Calculated properties

quartz (SiO$_2$) in P3$_2$21, no. 154, defect pair of a missing oxygen atom and zirconium on the silicon site, net spin 1 μB at charge +1 and 0 μB at charge 0 / r²SCAN (remark: one charge is never the lowest (negative U); such values missed their lab check) / relaxation energy (charge +1, from the geometry of charge 0) 1.35 eV / Huang Rhys factor (charge +1, from the geometry of charge 0) 30 / effective phonon energy (charge +1, along the +1/0 configuration coordinate) 37 meV / relaxation energy (charge 0, from the geometry of charge +1) 1.51 eV / Huang Rhys factor (charge 0, from the geometry of charge +1) 28 / effective phonon energy (charge 0, along the +1/0 configuration coordinate) 46 meV
OSG (SiCOH) with one methyl group per Si atom (modeled as Si$_{22}$C$_{22}$O$_{33}$H$_{66}$), reaction Si-O + CH3OH → Si-OCH3 + H-O of one molecule with one Si-O bond, at one 1.64 Å bond picked for a low transition state, with the attacked Si bonded to 3 O and 1 C, and the leaving O to 2 Si at an angle of 127° to the bond, in the product / r2SCAN+rVV10 (remark: the glass is a bond-switching model) / distance from the attacked Si to the leaving O 3.23 Å / distance from the attacked Si to the molecule's O 1.66 Å / distance from the molecule's O to the transferred H 1.72 Å / distance from the leaving O to the transferred H 0.98 Å
In-Ga-O in the amorphous phase (In:Ga at. ratio 1:1), In atom (bonded to 6 O at 2.13 to 2.28 Å), defect-free, quenched sample 7 / r²SCAN (remark: such values missed their lab check, which had only other elements; a learned potential made the glass) / quadrupole coupling C_Q of ¹¹⁵In 128 MHz / field-gradient asymmetry η 0.48
oxidative addition of HI to Rh(C$_2$H$_4$)$_2$(acac) in the gas phase, giving RhH(C$_2$H$_4$)$_2$(acac)I, acac: acetylacetonate / transition-state theory with Eckart tunneling on ωB97M-V//ωB97X-D3(BJ) (remark: this method missed its lab check on rates; part of the path wasn't followed, so the barrier may be higher; may be far slower at low pressure) / log10 of the reaction probability per collision (100 °C, high-pressure limit) -6.5 / log10 of the reaction probability per collision (200 °C, high-pressure limit) -6.1 / log10 of the reaction probability per collision (300 °C, high-pressure limit) -5.8 / log10 of the reaction probability per collision (400 °C, high-pressure limit) -5.5
the reaction H2O* → OH* + H* on Hf/N-terminated HfN(100) / r2SCAN+rVV10//rev-vdW-DF2 (remark: the same calculation in rev-vdW-DF2 missed its lab check) / activation barrier from the adsorbed reactant 0.33 eV / energy of the transition state relative to the gas-phase reactant -0.57 eV
AlN, defect pair of interstitial hydrogen and germanium on the aluminum site, charge +1, spin 1/2, about Cs symmetry, nucleus: Ge with 4 N at 1.87 Å, part of the defect, 2.52 Å from the atom with the most spin / DD-PBE0 on HSE06 geometries (remark: this charge is never the stable one) / quadrupole coupling eQVzz/h of ⁷³Ge -3.60 MHz / net spin on the atom (in its Voronoi cell) 0.001 electrons
amorphous mixed oxide of indium, gallium and zinc in the atomic proportions 5:1:6, Zn atom (bonded to 4 O; 3.59 Å from the defect) at an O vacancy holding one H (charge +1; as H on metal; the missing O was bonded to 2 In and 2 Zn; nearest metals Zn at 1.7 Å, In at 2.0 Å, In at 2.6 Å, Zn at 2.8 Å and Zn at 3.0 Å) / r²SCAN (remark: such values missed their lab check; a learned potential made the glass) / quadrupole coupling C_Q of ⁶⁷Zn 17.1 MHz / field-gradient asymmetry η 0.82
diamond cubic Si in Fd-3m, Au on Si's site next to In on Si's site, charge +1, spin 1/2, about Cs symmetry, nucleus: Si with 3 Si at 2.33 to 2.37 Å and 1 Au at 2.43 Å, 4.15 Å from the atom with the most spin, mean of 2 alike / PBEsol on HSE06 geometries / net spin on the atom (in its Voronoi cell) 0.054 electrons
cubic BN, defect pair of a missing boron atom and oxygen on the nitrogen site, charge -1, spin 1/2, about Cs symmetry, nucleus: B with 4 N at 1.47 to 1.59 Å, 3.06 Å from the atom with the most spin, mean of 2 alike / DD-PBE0 on HSE06 geometries / isotropic ¹¹B hyperfine coupling a -3.63 MHz / axial ¹¹B hyperfine coupling b (A∥ = a + 2b) 0.74 MHz / quadrupole coupling eQVzz/h of ¹¹B -1.30 MHz / net spin on the atom (in its Voronoi cell) -0.002 electrons
gaseous BMe3(OMe2), name: (dimethyl ether)trimethylboron / G0W0@ωB97X-D3(BJ)//ωB97X-D3(BJ) / binding energy of occupied level 7 (counted from the highest, with levels of like energy grouped) 14.1 eV / binding energy of occupied level 8 (counted from the highest, with levels of like energy grouped) 14.4 eV / binding energy of occupied level 9 (counted from the highest, with levels of like energy grouped) 14.9 eV / binding energy of occupied level 10 (counted from the highest, with levels of like energy grouped) 15.0 eV / binding energy of occupied level 11 (counted from the highest, with levels of like energy grouped) 17.1 eV / binding energy of occupied level 12 (counted from the highest, with levels of like energy grouped) 17.1 eV
single titanium adatom on tungsten (110) subjected to 3% in-plane biaxial compression / transition-state theory on r2SCAN+rVV10 (remark: not checked against measurements) / rate per path of hopping in the easiest direction (25 °C) 65000 s⁻¹ / rate per path of hopping in the easiest direction (100 °C) 2.3e+06 s⁻¹ / rate per path of hopping in the easiest direction (250 °C) 1.3e+08 s⁻¹ / rate per path of hopping in the easiest direction (400 °C) 1.3e+09 s⁻¹
WCl$_5$ on clean C54-TiSi$_2$(001), coverage 0.64 per nm², reacted: split into WCl4 (on Si and Ti) and Cl (on Ti), 1 W-Cl bond opened / optB88-vdW (remark: not checked against measurements; the thin slab distorts; the surface is metastable, as it has a lower form; other products may be lower) / reactive adsorption energy from the gas (negative if exothermic) -7.13 eV
hydroxylated bixbyite Y$_2$O$_3$(111) bearing 3.1 bridging OH groups per nm², reaction OH* + MeOH → OMe* + H2O (surface group's replacement), 1.94 nm² cell / HSE06-D3(BJ)//r2SCAN+rVV10 (remark: not checked against measurements) / adsorption energy before reaction (negative if bound) -1.19 eV
one Ca atom on a substrate-free 1H-MoTe$_2$ single layer with an isolated Te vacancy in the upper atomic plane of Te, at the transition state for passing through / r2SCAN+rVV10 / height above the sheet's mid-plane -1.13 Å / Bader charge of Ca 1.28 e / Hirshfeld moment of Ca 0.05 μB / net spin moment 0.0 μB / shortest Ca-Te distance 2.69 Å / shortest Ca-Mo distance 2.90 Å
pre-reaction complex of the gas-phase protolysis SnCl$_2$ + CH$_3$CH$_2$OH → Sn(CH$_3$CH$_2$O)Cl + HCl, singlet / PW6B95-D3(BJ)//ωB97X-D3(BJ) (remark: not checked against measurements) / enthalpy at 298 K relative to the separated reactants -73.1 kJ/mol
substoichiometric polar Pca2_1 Hf$_{0.5}$Zr$_{0.5}$O$_2$ with uncompensated oxygen vacancies occupying 1.56% of the O sublattice, (111) film at -2% biaxial strain, one quasi-random Hf16Zr16O63 cell, uniform polarization reversal with the polar and spacer layers swapping roles / r2SCAN+rVV10 / volume per cation site (at the transition state) 33.24 Å³ / calculated band gap (at the transition state) 1.6 eV
amorphous mixed oxide of indium, gallium and zinc in the atomic proportions 1:3:6, Zn atom (neighbours O at 1.83, 1.88 and 1.89 Å; nearest metal Zn at 2.99 Å; 2.62 Å from the defect) at an O vacancy (charge +2; the missing O was bonded to 4 Zn; nearest metals Zn at 2.1 Å, Zn at 2.6 Å, Zn at 2.8 Å, Zn at 2.9 Å and Ga at 3.5 Å) / HSE06 on r2SCAN geometries (remark: such values missed their lab check; a learned potential made the glass) / quadrupole coupling C_Q of ⁶⁷Zn 59.0 MHz / field-gradient asymmetry η 0.18
MoOCl$_3$* → MoCl$_3$* + O* on Mo(110) already carrying 3.6 × 10¹⁴ C$_2$H$_5$/cm², 1.12 nm² cell / RPBE//rev-vdW-DF2 (remark: the layer rearranges into a higher form than its reference, and a lower one may exist; only an estimate, as no saddle converged) / energy of the transition state relative to the gas-phase reactant -1.61 eV / energy of the transition state less that on the clean surface, both relative to the gas 1.12 eV
clean (111) surface of iridium, N atom (in C2H6N; bonded to 2 C, and to 2 Ir of the surface) of the adsorbed product of the step Ti(NMe2)4 → Ti(NMe2)3* + NMe2*, coverage 0.98 per nm² / r2SCAN+rVV10 (remark: the product may have lower forms) / bond length N-C 1.47 Å / shortest bond length N-Ir (to the surface) 2.10 Å / longest bond length N-Ir (to the surface) 2.22 Å / height above the adsorbate-free surface's top heavy atom 1.8 Å
the aqueous cleavage of the Si-O bond of Si(OH)F2-OSiH3 (a cluster model of SiO2) by HF, no further explicit waters, etchant at 1 mol/L, an alternative to the lowest path found, associative path / ωB97M-V/SMD//B3LYP-D4 (remark: this method missed its lab check) / Gibbs energy barrier at 25 °C (largest rise from the reactants or any minimum reached first) 100.3 kJ/mol
amorphous mixed oxide of indium, gallium and zinc in the atomic proportions 4:1:1, O atom (bonded to 2 In and 1 Ga; 3.83 Å from the defect) at an O vacancy (charge +2; the missing O was bonded to 2 In and 1 Zn; nearest metals Zn at 1.9 Å, In at 1.9 Å, In at 2.3 Å, In at 3.1 Å and In at 3.2 Å) / HSE06 on r2SCAN geometries (remark: such values missed their lab check; a learned potential made the glass) / quadrupole coupling C_Q of ¹⁷O 5.56 MHz
reaction RuCp2* → Ru(cyclo[CCHCHCHCH])(Cp)* + H* on Al-terminated RuAl(100) precovered with 22.3 Ru per nm², 1.61 nm² cell / harmonic transition-state theory on optB88-vdW//rev-vdW-DF2 (remark: the same calculation in rev-vdW-DF2 missed its lab check on clean surfaces' barriers; an adsorbate's ring lies on the surface, and has nearly left its metal; it may split as it lands; the program warned about an electronic state; the search may have missed a lower arrangement of the layer; may be too fast, as any rise to the separated fragments isn't counted) / log10 of the forward rate constant in s⁻¹ (200 °C) 3.1 / log10 of the forward rate constant in s⁻¹ (300 °C) 4.9 / log10 of the forward rate constant in s⁻¹ (400 °C) 6.2
HO$_2$⁻ cleavage of the Si–N bond in Si(NHSiH$_3$)(NH$_2$)$_2$–NHSiH$_3$ (Si3N4 cluster model) in aqueous solution, without O–O bond scission, 3 further explicit waters, etchant at 1 mol/L, an alternative to the lowest path found, associative path / r2SCAN-D4/SMD//B3LYP-D4 (remark: this method missed its lab check; ωB97M-V's Si-N barriers are far below those from measured etch rates) / Gibbs energy barrier at 25 °C (largest rise from the reactants or any minimum reached first) 51.3 kJ/mol
V_O + N near the interface of a-SiO$_2$ on a-InGaZnO$_4$, 5.6 Å into the amorphous SiO2 from interface 1 / HSE06 (remark: one site in one model) / net spin moment (charge state +2) 1 μB / length of the N atom's shortest bond, to O (charge state +2) 1.413 Å / intrinsic atomic orbital (IAO) charge of the N atom (charge state +2) -0.29 e / largest Hirshfeld spin of one atom, on N (charge state +2) 0.76 μB
gaseous Cl2O, name: dichlorine monoxide / G0W0@ωB97X-D3(BJ)//ωB97X-D3(BJ) / binding energy of occupied level 1 (counted from the highest, with levels of like energy grouped) 11.0 eV / binding energy of occupied level 2 (counted from the highest, with levels of like energy grouped) 12.4 eV / binding energy of occupied level 3 (counted from the highest, with levels of like energy grouped) 12.7 eV / binding energy of occupied level 4 (counted from the highest, with levels of like energy grouped) 13.0 eV / binding energy of occupied level 5 (counted from the highest, with levels of like energy grouped) 16.2 eV / binding energy of occupied level 6 (counted from the highest, with levels of like energy grouped) 16.6 eV
(111) face of bare platinum, ordered monolayer of the amine C4H11N (R-NH2 → RNH2*, R = butyl), 3.75 molecules per nm², 1 per cell / BEEF-vdW on rev-vdW-DF2 geometries (remark: not checked against measurements) / reaction energy per molecule (from the uncoated surface and the gas, negative if favourable) -0.83 eV / work function of the uncoated surface 5.92 eV
amorphous InGaZnO$_4$ generated with a cooling rate of 3 K/ps, Zn atom (bonded to 5 O; to 4 O without the defect; 3.88 Å from the defect) at an O vacancy (charge 0; the missing O was bonded to 1 In, 1 Ga and 1 Zn; nearest metals Zn at 1.5 Å, In at 1.6 Å, Ga at 2.6 Å, Ga at 3.3 Å and In at 3.7 Å) / r²SCAN (remark: not checked against measurements; a learned potential made the glass; with the core hole its sign may differ) / initial-state Zn 1s binding-energy shift (relative to its element's mean in the defect-free film) -0.46 eV / initial-state Zn 1s binding-energy shift (relative to the same atom without the defect) -0.46 eV
fluorinated monoclinic HfO$_2$($\bar{1}$11) surface (18.3 F/nm²), surface Hf atom (bonded to 4 F and 4 O; 2.2 Å below the adsorbate-free surface's top heavy atom) beside intact adsorbed H2O, coverage 0.76 per nm² / r2SCAN+rVV10 (remark: the surface is metastable, as it has a lower form; a bond of the surface opens) / shortest bond length Hf-F 1.94 Å / longest bond length Hf-F 2.21 Å / shortest bond length Hf-O 2.09 Å / longest bond length Hf-O 2.38 Å
In-Ga-O in the amorphous phase (In:Ga at. ratio 1:5), In atom (with a share of the trapped electrons; neighbours O at 2.17, 2.22, 2.24, 2.31 and 2.31 Å; nearest metal Ga at 2.66 Å; 3.66 Å from the defect) at interstitial H (charge -1; as a hydroxyl; nearest metals Ga at 2.4 Å, Ga at 2.6 Å, Ga at 2.7 Å, Ga at 2.7 Å and Ga at 2.8 Å) / LAK ΔSCF on r2SCAN geometries (remark: not checked against measurements; a learned potential made the glass; metals trap two of the electrons, and in HSE06 such forms are almost never as stable as charge +1; without the cell's charged background, about 0.2 eV higher per unit of positive charge) / core-level In 3d binding-energy shift (relative to its element's mean in the defect-free film) -0.32 eV
amorphous ZrO2 on amorphous SiO2, O atom (bonded to 1 Si at 1.64 Å and 2 Zr at 2.13 to 2.23 Å; 4.9 Å from the defect's centre; 0.1 Å into the amorphous ZrO2 from the interface) at an O vacancy (charge +1; spin moment 1 μB; 2.8 Å into the amorphous ZrO2 from the interface) in a stack / HSE06 ΔSCF (remark: atoms' shifts narrowly missed their lab check; one small model of the interface; the mean of any spin-split line; includes a wider rearrangement of the stack; atoms move off their sites) / core-level O 1s binding-energy shift (relative to the mean line inside the amorphous ZrO2 without the defect) 1.01 eV
gas-phase oxidative addition of N₂H₄ to RuCl₂(CO)₂ to form Ru(NH₂)₂Cl₂(CO)₂ / transition-state theory with Eckart tunneling on r2SCAN-D4//ωB97X-D3(BJ) (remark: the same calculation in ωB97M-V missed its lab check on rates; spin-contaminated; may be far slower at low pressure; the pair may be trapped as a complex) / log10 of the rate constant in cm³ molecule⁻¹ s⁻¹ (100 °C, high-pressure limit) -15.3 / log10 of the rate constant in cm³ molecule⁻¹ s⁻¹ (200 °C, high-pressure limit) -15.1 / log10 of the rate constant in cm³ molecule⁻¹ s⁻¹ (300 °C, high-pressure limit) -15.0 / log10 of the rate constant in cm³ molecule⁻¹ s⁻¹ (400 °C, high-pressure limit) -14.8
bare GaAs(110) surface, surface As atom (bonded to 3 Ga, and to Al of the adsorbate; 0.2 Å below the adsorbate-free surface's top heavy atom) beside intact adsorbed AlMe2(OiPr), coverage 0.74 per nm² / HSE06 ΔSCF on r2SCAN+rVV10 geometries (remark: its lab check passed, but had no case like this) / core-level As 3d5/2 binding-energy shift (relative to the substrate's own line) 0.13 eV